Simulation summary

crystal & space group & system & method & surface energy σ [J/m2] \\
\hline
Nb₆Mo₅Pt(001) & Immm & 20.3 Å thick & PET-OMat-S (machine-learned potential) & 2.74 \\